Computed values

With r²SCAN, we obtain for a nearest-neighbor $\mathrm{Hf_{Al}}$–$\mathrm{H_{i}}$ pair in alpha-aluminum oxide (R-3c) (total magnetic moment 1 μB for q = -1 and 0 μB for q = -2, metastable configuration at q = -1) (remark: such energies were too low in their lab check) a vertical photoionization energy (electron release from charge -2) of 2.69 eV and a vertical emission energy if radiative (hole capture at charge -2) of 4.47 eV.